Computed values

[DFT (r2SCAN)] Tm₂Co₂Al [Immm, #71]: Al quadrupolar coupling magnitude = 10.3 MHz, Al NQR frequency ν_NQR (highest line) = 2.82 MHz
[DFT (r2SCAN)] Sc₂ZrGaC [P4/mmm, #123]: Zr quadrupolar coupling magnitude = 115 MHz, Zr NQR frequency ν_NQR (highest line) = 34.6 MHz, Vzz at the Ga nucleus = 0.40 ×10²¹ V/m², Ga quadrupolar asymmetry parameter ηQ = 0.00, Ga quadrupolar coupling magnitude = 1.67 MHz, Ga NQR frequency ν_NQR (highest line) = 0.834 MHz
[r2SCAN+rVV10] C₁₀H₁₁ClN₂OS [P1̄, #2]: S quadrupolar coupling magnitude = 34.5 MHz, S NQR frequency ν_NQR (highest line) = 18.9 MHz, Vzz at the Cl nucleus = 34.8 ×10²¹ V/m², Cl quadrupolar asymmetry parameter ηQ = 0.02, Cl quadrupolar coupling magnitude = 68.7 MHz, Cl NQR frequency ν_NQR (highest line) = 34.4 MHz
[DFT (r2SCAN)] Hf₂ZrGeO₈ [I4̄2m, #121]: Zr quadrupolar coupling magnitude = 31.5 MHz, Zr NQR frequency ν_NQR (highest line) = 9.46 MHz, Vzz at the Ge nucleus = 4.71 ×10²¹ V/m², Ge quadrupolar asymmetry parameter ηQ = 0.00, Ge quadrupolar coupling magnitude = 22.3 MHz, Ge NQR frequency ν_NQR (highest line) = 3.72 MHz
[DFT (r2SCAN)] La6In2Ga [P-62m]: Ga quadrupolar coupling magnitude = 12.1 MHz, Ga NQR frequency ν_NQR (highest line) = 6.04 MHz
[DFT (r2SCAN)] MgZr2Co2 [Immm]: Zr quadrupolar coupling magnitude = 5.58 MHz, Zr NQR frequency ν_NQR (highest line) = 1.58 MHz, Vzz at the Co nucleus = 2.96 ×10²¹ V/m², Co quadrupolar asymmetry parameter ηQ = 0.37, Co quadrupolar coupling magnitude = 30.1 MHz, Co NQR frequency ν_NQR (highest line) = 6.36 MHz
[DFT (r2SCAN)] LiNiN [Pmc2₁, #26]: Ni quadrupolar coupling magnitude = 9.32 MHz, Ni NQR frequency ν_NQR (highest line) = 4.74 MHz, Vzz at the N nucleus = -5.23 ×10²¹ V/m², N quadrupolar asymmetry parameter ηQ = 0.00, N quadrupolar coupling magnitude = 2.58 MHz, N NQR frequency ν_NQR (highest line) = 1.94 MHz
[DFT (r2SCAN)] ScTaAg [P4/nmm]: Ta quadrupolar coupling magnitude = 1506 MHz, Ta NQR frequency ν_NQR (highest line) = 323 MHz, Vzz at the Ag nucleus = -5.82 ×10²¹ V/m², Ag quadrupolar asymmetry parameter ηQ = 0.00
[DFT (r2SCAN)] Pd14CuIn [Amm2]: In quadrupolar coupling magnitude = 67.2 MHz, In NQR frequency ν_NQR (highest line) = 10.9 MHz
[DFT (r2SCAN)] Nb₂Co₃Ga [P6₃/mmc, #194]: Co quadrupolar coupling magnitude = 23.2 MHz, Co NQR frequency ν_NQR (highest line) = 4.97 MHz, Vzz at the Ga nucleus = -0.29 ×10²¹ V/m², Ga quadrupolar asymmetry parameter ηQ = 0.00, Ga quadrupolar coupling magnitude = 1.20 MHz, Ga NQR frequency ν_NQR (highest line) = 0.599 MHz
[r2SCAN+rVV10] CsRbPtTe₂ [Imm2, #44]: Rb quadrupolar coupling magnitude = 11.2 MHz, Rb NQR frequency ν_NQR (highest line) = 6.17 MHz, Vzz at the Te nucleus = -33.7 ×10²¹ V/m², Te quadrupolar asymmetry parameter ηQ = 0.31
[r2SCAN+rVV10] Y₈GaGe₃Te₄ [R3̄m, #166]: Ge quadrupolar coupling magnitude = 12.9 MHz, Ge NQR frequency ν_NQR (highest line) = 2.11 MHz
[DFT (r2SCAN)] MgPd₆As₂ [C2/m, #12]: As quadrupolar coupling magnitude = 27.1 MHz, As NQR frequency ν_NQR (highest line) = 14.8 MHz
[DFT (r2SCAN)] La₂Rh₃ZnSb₄ [P4̄m2, #115]: Zn quadrupolar coupling magnitude = 6.70 MHz, Zn NQR frequency ν_NQR (highest line) = 2.01 MHz
[DFT (r2SCAN)] CaMg₃Pd [Pnma, #62]: Pd quadrupolar coupling magnitude = 45.7 MHz, Pd NQR frequency ν_NQR (highest line) = 13.6 MHz
[DFT (r2SCAN)] ordered In₀.₅Al₀.₅F₂ [P4/mmm, #123]: Al quadrupolar coupling magnitude = 7.55 MHz, Al NQR frequency ν_NQR (highest line) = 2.26 MHz
[DFT (r2SCAN)] Zr₈CoNi₂ [I4/mmm, #139]: Ni quadrupolar coupling magnitude = 7.07 MHz, Ni NQR frequency ν_NQR (highest line) = 3.54 MHz
[r2SCAN+rVV10] C₈H₈CuN₂O₆ [P2₁/c, #14]: Cu quadrupolar coupling magnitude = 83.4 MHz, Cu NQR frequency ν_NQR (highest line) = 42.6 MHz
[DFT (r2SCAN)] MnPd₂Cu [I4/mmm, #139]: Pd quadrupolar coupling magnitude = 83.6 MHz, Pd NQR frequency ν_NQR (highest line) = 25.1 MHz, Vzz at the Cu nucleus = -1.80 ×10²¹ V/m², Cu quadrupolar asymmetry parameter ηQ = 0.00, Cu quadrupolar coupling magnitude = 9.60 MHz, Cu NQR frequency ν_NQR (highest line) = 4.80 MHz
[DFT (r2SCAN)] Mg₂PdSi₂ [P4/mbm, #127]: Pd quadrupolar coupling magnitude = 73.0 MHz, Pd NQR frequency ν_NQR (highest line) = 21.9 MHz, Vzz at the Si nucleus = 0.80 ×10²¹ V/m², Si quadrupolar asymmetry parameter ηQ = 0.58
[DFT (r2SCAN)] Ta₃MoS₆ [P6₃22, #182]: S quadrupolar coupling magnitude = 4.04 MHz, S NQR frequency ν_NQR (highest line) = 2.09 MHz
[DFT (r2SCAN)] In₂NpSbO₈ [Cmmm, #65]: Sb quadrupolar coupling magnitude = 114 MHz, Sb NQR frequency ν_NQR (highest line) = 31.8 MHz
[DFT (r2SCAN)] VRuAu [P4/nmm, #129]: Ru quadrupolar coupling magnitude = 29.9 MHz, Ru NQR frequency ν_NQR (highest line) = 8.97 MHz
[DFT (r2SCAN)] Ca₂Ru₂C₃ [P2₁/c, #14]: Ru quadrupolar coupling magnitude = 90.4 MHz, Ru NQR frequency ν_NQR (highest line) = 25.7 MHz